Te6Br2Cl2 [P-1]
functional: HSE06
calculated band gap: 1.33 eV